First-principles data

At the r2SCAN level, La₂MnVS₆ [P2₁/c] shows a net magnetic moment μ of 0.60 μB per atom. According to r2SCAN, Zr₃Ru₄Sb [R3̄m] has a net magnetic moment μ of 0.10 μB per atom. At the r2SCAN level, K₂CdPu₃O₁₂ [P2/c] shows a net magnetic moment μ of 0.22 μB per atom. According to r2SCAN, ScCr₆GaGe₅ [Pm] has a net magnetic moment μ of 0.00 μB per atom. According to r2SCAN, ScZr₂Ag₆ [R3̄m] has a net magnetic moment μ of 0.00 μB per atom. At the r2SCAN+rVV10 level, MnTa₂Se₂S₄ [Cc] shows a net magnetic moment μ of 0.00 μB per atom. At the r2SCAN level, Ba₂PuNbO₆ [C2/m] shows a net magnetic moment μ of 0.50 μB per atom. At the r2SCAN+U level, Ba₂ScWO₆ [R3̄m] shows a net magnetic moment μ of 0.00 μB per atom. At the r2SCAN level, V₅Ge₃B [P6₃/mcm] shows a net magnetic moment μ of 0.00 μB per atom. At the r2SCAN level, Ti₂VIr [Ama2] shows a net magnetic moment μ of 0.00 μB per atom. At the r2SCAN level, W₃Mn₈Al [P3m1] shows a net magnetic moment μ of 0.00 μB per atom. At the r2SCAN level, Mn₆Ni₁₆Si₇ [Fm3̄m] shows a net magnetic moment μ of 0.00 μB per atom. At the r2SCAN level, Na₄NiCr₃Se₈ [R3̄m] shows a net magnetic moment μ of 0.50 μB per atom. At the r2SCAN level, Y₄MgFe [C2/m] shows a net magnetic moment μ of 0.00 μB per atom. According to r2SCAN, V2RuRh [C2/m] has a net magnetic moment μ of 0.00 μB per atom. According to r2SCAN+rVV10, Rb₂AcUS₄ [P2/m] has a net magnetic moment μ of 0.38 μB per atom. According to r2SCAN+U, TaMoO₄ [I4₁md] has a net magnetic moment μ of 0.17 μB per atom. According to r2SCAN+rVV10, KNpH2F8 [P-1] has a net magnetic moment μ of 0.17 μB per atom. At the r2SCAN+U level, LiYMo₃O₈ [P3m1] shows a net magnetic moment μ of 0.00 μB per atom. According to r2SCAN, Ca₃Co₄Ga₂ [C2/m] has a net magnetic moment μ of 0.47 μB per atom. According to r2SCAN, PaNp₅S₆ [C2/m] has a net magnetic moment μ of 0.00 μB per atom. At the r2SCAN level, BaTiPt [P4/nmm] shows a net magnetic moment μ of 0.00 μB per atom. According to r2SCAN+rVV10, K₄U₃TiS₈ [R3̄m] has a net magnetic moment μ of 0.00 μB per atom. According to r2SCAN, BaPdNpS₃ [P2₁/m] has a net magnetic moment μ of 0.00 μB per atom.